Computed values

[HSE06 hybrid DFT] Au4Ag in I4/m: mean density of states in a window of roughly ±0.2 eV centred on E_F = 0.206 states/eV per atom
[DFT-LDA] TiWMn in I4mm, +2% biaxial strain in the (110) plane, other dimensions held: mean density of states in a window of roughly ±0.2 eV centred on E_F = 0.464 states/eV per atom, ⟨v_F⟩ = 4.907 10⁵ m/s
[DFT (PBEsol)] TiGe in Cmmm, on the lattice of TiSi: mean density of states in a window of roughly ±0.2 eV centred on E_F = 0.511 states/eV per atom
[DFT (PBEsol)] Ta2Rh2In in I4/mmm: mean density of states in a window of roughly ±0.2 eV centred on E_F = 0.772 states/eV per atom
[optB88-vdW] Ti2PdNiSi4 in Pm: mean density of states in a window of roughly ±0.2 eV centred on E_F = 0.597 states/eV per atom
[AM05] Au2AgSn4 in R-3m, at 4.5 GPa: mean density of states in a window of roughly ±0.2 eV centred on E_F = 0.389 states/eV per atom
[MS0] PtAl5 in P-3m1, on the lattice of NiAl5: mean density of states in a window of roughly ±0.2 eV centred on E_F = 0.341 states/eV per atom
[AM05] Hg2Sn2STe3 in Pmmm, on the lattice of Pb2Sn2STe3: mean density of states in a window of roughly ±0.2 eV centred on E_F = 0.413 states/eV per atom
[SG4] AgCuCoSn in Pmmm: mean density of states in a window of roughly ±0.2 eV centred on E_F = 0.643 states/eV per atom, ⟨v_F⟩ = 3.668 10⁵ m/s
[DFT (PBEsol)] Ca2MgNi4Al3 in P-4m2: mean density of states in a window of roughly ±0.2 eV centred on E_F = 0.581 states/eV per atom
[DFT (PBEsol)] ReMn2Ga in Fm-3m (remark: doubtful: the average over energy may be far from the value at the Fermi level itself, and can even change the other way): mean density of states in a window of roughly ±0.2 eV centred on E_F = 0.665 states/eV per atom
[MGGAC] Sc2Pb3Ge in Pm: mean density of states in a window of roughly ±0.2 eV centred on E_F = 0.474 states/eV per atom
[HSE06 hybrid DFT] Mn2PtPdNi2 in P4/mmm, at 4 GPa: mean density of states in a window of roughly ±0.2 eV centred on E_F = 0.331 states/eV per atom, degree of spin polarisation around E_F = -34.96 %, largest on-site spin moment = 4.070 μB
[r2SCAN meta-GGA] Mg4IrAuIn2 in P-6m2: mean density of states in a window of roughly ±0.2 eV centred on E_F = 0.344 states/eV per atom
[HSE06 hybrid DFT] Nb in Im-3m, -3% uniaxial strain along [001], other dimensions held: mean density of states in a window of roughly ±0.2 eV centred on E_F = 1.230 states/eV per atom, ⟨v_F⟩ = 6.778 10⁵ m/s
[AM05] Ca2Ir4InSi3 in P-4m2: mean density of states in a window of roughly ±0.2 eV centred on E_F = 0.401 states/eV per atom